## a-In–Ga–Zn–O with cation ratio In:Ga:Zn = 2:1:2, O atom (neighbours Ga at 1.91 Å (which has 3 O), Ga at 1.98 Å (5 O), Zn at 2.03 Å (4 O), In at 2.29 Å (6 O); 2.97 Å from the defect) at an O vacancy (charge 0; the missing O was bonded to 1 In, 1 Ga and 1 Zn; nearest metals Ga at 1.6 Å, In at 1.6 Å, Zn at 2.0 Å, In at 3.3 Å and Zn at 3.4 Å)
LAK on r2SCAN geometries results
remark: such values missed their lab check; a learned potential made the glass
NQCC C_Q for ¹⁷O: -1.73 MHz
EFG asymmetry parameter η: 0.68

## amorphous In-Ga-Zn oxide (In:Ga:Zn = 1:1:2), O atom (bonded to 1 In, 1 Ga and 2 Zn; 3.09 Å from the defect) at an O vacancy holding one H (charge +1; as H on metal; the missing O was bonded to 2 In and 2 Zn; nearest metals Zn at 1.7 Å, In at 2.2 Å, In at 2.5 Å, Zn at 2.7 Å and Ga at 3.2 Å)
LAK on r2SCAN geometries results
remark: such values missed their lab check; a learned potential made the glass
NQCC C_Q for ¹⁷O: -2.06 MHz

## amorphous Ga-Zn oxide (Ga:Zn = 5:1), O atom (bonded to 3 Ga; 3.74 Å from the defect) at interstitial H (charge +1; as a hydroxyl; nearest metals Ga at 2.4 Å, Ga at 2.4 Å, Ga at 2.5 Å, Ga at 2.9 Å and Zn at 3.1 Å)
DFT (r2SCAN) results
remark: such values missed their lab check; a learned potential made the glass
NQCC C_Q for ¹⁷O: 6.05 MHz
EFG asymmetry parameter η: 0.83

## amorphous GaZnO_x (Ga/Zn = 1/2), O atom (bonded to 2 Ga and 1 Zn at 1.88 to 1.94 Å), defect-free, quenched sample 4
HSE06 on r2SCAN geometries results
remark: such values missed their lab check; a learned potential made the glass
NQCC C_Q for ¹⁷O: 5.54 MHz

## amorphous InGaO_x (In/Ga = 2/1), O atom (bonded to 3 In and 1 Ga; 3.03 Å from the defect) at an O vacancy holding two H (charge +2; as one H on metal and a hydroxyl; the missing O was bonded to 2 In and 2 Ga; nearest metals Ga at 1.8 Å, Ga at 1.9 Å, In at 2.7 Å, In at 3.2 Å and Ga at 3.5 Å)
HSE06 on r2SCAN geometries results
remark: such values missed their lab check; a learned potential made the glass; includes a lasting rearrangement of the glass
NQCC C_Q for ¹⁷O: 1.41 MHz

## amorphous InGaO_x (In/Ga = 3/1), O atom (bonded to 1 In and 2 Ga; 3.21 Å from the defect) at an O vacancy (charge 0; the missing O was bonded to 2 In and 2 Ga; nearest metals Ga at 1.7 Å, In at 2.3 Å, Ga at 2.4 Å, In at 2.5 Å and Ga at 3.5 Å)
HSE06 on r2SCAN geometries results
remark: such values missed their lab check; a learned potential made the glass; the structure isn't a minimum in HSE06; it may ionize in a larger cell
NQCC C_Q for ¹⁷O: 3.87 MHz

## amorphous GaZnO_x (Ga/Zn = 2/1), O atom (bonded to 2 Ga and 1 Zn; 3.45 Å from the defect) at an O vacancy holding two H (charge +2; as one H on metal and a hydroxyl; the missing O was bonded to 2 Ga and 1 Zn; nearest metals Zn at 1.7 Å, Ga at 1.8 Å, Ga at 3.1 Å, Ga at 3.3 Å and Ga at 3.3 Å)
HSE06 on r2SCAN geometries results
remark: such values missed their lab check; a learned potential made the glass; includes a lasting rearrangement of the glass
NQCC C_Q for ¹⁷O: 5.84 MHz

## amorphous InZnO_x (In/Zn = 5/1), O atom (bonded to 4 In; 3.19 Å from the defect) at an O vacancy with one H 3.7 Å away (charge -1; as H on metal; the missing O was bonded to 3 In; the metals nearest to the vacant site are In at 1.9 Å, In at 2.0 Å, In at 2.4 Å, In at 2.7 Å and Zn at 4.0 Å)
HSE06 on r2SCAN geometries results
remark: such values missed their lab check; a learned potential made the glass; the structure isn't a minimum in HSE06; it may ionize in a larger cell; metals trap two of the electrons, and in HSE06 such forms are almost never as stable as charge +1; the sign means little, as η is near 1
NQCC C_Q for ¹⁷O: -2.31 MHz